## InGaZnO₄ in non-crystalline form, reaction In-O + NH3 → In-NH2 + H-O of one molecule with one In-O bond, at one 2.09 Å bond picked for a low transition state, with the attacked In bonded to 5 O, and the leaving O to 1 Zn and 2 In at angles of 93° and 132° to the bond, at the transition state
r2SCAN+rVV10 results
remark: a learned potential made the glass; other bonds change too; a higher saddle may lie on the way
Bader charge on the attacked In atom: 1.85 e
Bader charge on the leaving O atom: -1.27 e
partial charge (Bader) on the molecule's N: -1.34 e
net atomic charge of the transferred H from Bader analysis: 0.59 e